Q: What does SCAN give for substitutional I on the Br site (I_{Br}) in a sheet of C₃NH₅Br (I doping level: 25%) (remark: doubtful)?
A: The ionisation energy is 6.7 eV.

Task: estimate the rVV10 result for a sheet of Bi2SSeI2 (Pm) (2 layers) (remark: doubtful).
Answer: ionisation energy 6.1 eV

Task: estimate the PBEsol+SOC result for a (001) slab of rocksalt strontium polonide (13.5 Å slab).
Answer: ionisation energy 3.8 eV

Task: estimate the HSE06+D3 result for a sheet of Bi2Sb4SeTe8 (Cm) (2 layers) (remark: doubtful).
Answer: ionisation energy 5.0 eV

Task: estimate the hybrid DFT (HSE06) result for substitutional As on the S site (As_{S}) (site 2 of 2) in a sheet of Mo₂S₂SeTe (As doping level: 12.5%) (remark: doubtful).
Answer: ionisation energy 5.4 eV

Task: estimate the DFT (r2SCAN) result for the (010) surface of RuPSe (P21/c) (5.9 Å film).
Answer: ionisation energy 5.1 eV

Q: What does HISS+SOC give for a (100) slab of Sn₂Mg₂Sr (P4/nmm, tetragonal) (7.1 Å slab)?
A: The ionisation energy is 3.2 eV.

Task: estimate the DFT (r2SCAN) result for the (11-20) surface of BaHfAs2 (P63/mmc) (8.0 Å film).
Answer: ionisation energy 3.4 eV

Q: What does hybrid DFT (HSE06) give for a (100) slab of SrO₃ (Aea2, orthorhombic) (11.7 Å slab)?
A: The ionisation energy is 5.1 eV.

Q: What does HSE12 give for a (010) slab of BaTeI (Immm, orthorhombic) (13.0 Å slab)?
A: The ionisation energy is 5.5 eV.

Q: What does DFT (PBEsol) give for a (100) slab of palladium tetrafluoride (Fdd2, orthorhombic) (13.8 Å slab)?
A: The ionisation energy is 8.6 eV.

Task: estimate the hybrid DFT (HSE06) result for a (100) slab of barium zinc oxysulfide (Pca2₁, orthorhombic) (15.6 Å slab).
Answer: ionisation energy 4.9 eV

Q: What does hybrid DFT (HSE06) give for a (100) slab of CdTl₂GeS₄ (I4̄2m, tetragonal) (7.7 Å slab)?
A: The ionisation energy is 6.7 eV.

Q: What does DFT (r2SCAN) give for a (112̄0) slab of Ga₃B₂P₃Sb₂ (R3m, rhombohedral) (5.6 Å slab)?
A: The ionisation energy is 5.0 eV.

Task: estimate the hybrid DFT (HSE06) result for a neutral Se-on-S antisite (Se_{S}) (site 1 of 9) in a sheet of Mo₃W₂S₉Se (30 atoms per supercell) (remark: doubtful).
Answer: ionisation energy 6.0 eV

Q: What does DFT (r2SCAN) give for a (112̄0) slab of ZnCsAs (P6̄m2, hexagonal) (4.2 Å slab)?
A: The ionisation energy is 3.0 eV.

Q: What does mBEEF give for a sheet of PbAt₂ (P6₃mc, hexagonal) (4 monolayers)?
A: The ionisation energy is 6.0 eV.

Task: estimate the DFT (PBEsol) result for a (001) slab of ScYN₂ (I4₁/amd, tetragonal) (7.0 Å slab).
Answer: ionisation energy 3.3 eV

Task: estimate the DFT (PBEsol) result for the (100) surface of RbIO2F2 (Pca21) (8.4 Å film).
Answer: ionisation energy 6.3 eV

Task: estimate the r2SCAN+rVV10 result for a (100) slab of silver nickelate (C2/m, monoclinic) (15.6 Å slab).
Answer: ionisation energy 5.4 eV

Q: What does DFT (PBEsol) give for a (101) slab of silver tetrabromomercurate (I4̄2m, tetragonal) (10.7 Å slab)?
A: The ionisation energy is 6.4 eV.

Task: estimate the r2SCAN+D3(BJ)+SOC result for a (110) slab of ordered Sn₀.₂₅Ge₀.₇₅ (I4̄2d, tetragonal) (H-passivated thin film, t = 6.3 Å).
Answer: ionisation energy 4.7 eV

Task: estimate the DFT (PBEsol) result for a (100) slab of ordered CdS₀.₈Te₀.₂ (I4̄m2, tetragonal) (4.2 Å slab).
Answer: ionisation energy 5.3 eV

Q: What does DFT (PBEsol) give for a (110) slab of magnesium orthogermanate (Pbam, orthorhombic) (8.9 Å slab)?
A: The ionisation energy is 5.0 eV.